Computed values

* Hf3Zr2N5 (space group Cm), neutral Zr vacancy (V_Zr) (site 1 of 2), 30-atom cell, from the pure elements: HSE06 (remark: doubtful: it includes the strain energy of another functional's geometry) formation energy 3.1 eV
* Mg8YZn4 (space group C2/m), neutral Mg vacancy (site 2 of 4), 52-atom cell, from the pure elements: LDA (remark: doubtful: it includes the strain energy of another functional's geometry) formation energy 1.5 eV
* HfIrRhSn (space group I-4m2), neutral Hf vacancy (V_Hf), 32-atom cell, from the pure elements: HSE06 (remark: doubtful: it includes the strain energy of another functional's geometry) formation energy 3.3 eV
* Sc2ZnSnN4 (space group Pm), neutral antisite Sn on the Sc sublattice (Sn_Sc) (site 2 of 2), 32-atom cell, from the pure elements: r²SCAN+D3(BJ) (remark: doubtful: it includes the strain energy of another functional's geometry) formation energy 4.7 eV
* MgLa2Ni4Ge3 (space group P-4m2), neutral antisite Ni on the La sublattice (Ni_La), 30-atom cell, from the pure elements: HSE06 (remark: doubtful: it includes the strain energy of another functional's geometry) formation energy 4.1 eV
* RhNiAuIn (space group F-43m), neutral Ni vacancy (V_Ni), 32-atom cell, from the pure elements: r²SCAN+rVV10 formation energy 0.2 eV
* InAl7PAs7 (space group Cm), neutral In-on-Al antisite (site 2 of 5), 32-atom cell, from the pure elements: r²SCAN formation energy 0.7 eV
* Ta2Nb2VN5 (space group P-6m2), neutral V-on-Ta antisite, 40-atom cell, from the pure elements: r²SCAN+D3(BJ)-ATM formation energy 0.2 eV
* Mo2CrMn3 (space group R-3m), neutral antisite Mn on the Mo sublattice (Mn_Mo), 24-atom cell, from the pure elements: SevenNet-0 (machine-learned potential) formation energy 0.0 eV
* MgGeP2 (space group P-4m2), neutral antisite P on the Ge sublattice (P_Ge), 32-atom cell, from the pure elements: r²SCAN formation energy 1.2 eV
* SrCo2Ga3 (space group Cmcm), neutral Sr vacancy (V_Sr), 24-atom cell, from the pure elements: HSE06 (remark: doubtful: it includes the strain energy of another functional's geometry) formation energy 1.7 eV
* Y2TaNbSi2 (space group P-4m2), neutral interstitial Nb (Nb_i), 24-atom cell, from the pure elements: HSE06 (remark: doubtful: it includes the strain energy of another functional's geometry) formation energy 4.5 eV
* NbTi3O8 (space group Pmm2), neutral Ti interstitial, 24-atom cell, from the pure elements: r²SCAN+SOC (remark: doubtful: it includes the strain energy of another functional's geometry) formation energy 1.6 eV
* Ta6W5Ru (space group Immm), neutral H interstitial, 24-atom cell, from the pure elements: HSE06 (remark: doubtful: it includes the strain energy of another functional's geometry) formation energy -0.1 eV
* Ti3Pt4Si4 (space group C2/m), neutral Pt interstitial, 33-atom cell, from the pure elements: PET-OMAD-S (machine-learned potential) formation energy 1.0 eV
* YInGeS4 (space group P21), neutral In vacancy (V_In), 28-atom cell, from the pure elements: PBEsol formation energy 1.1 eV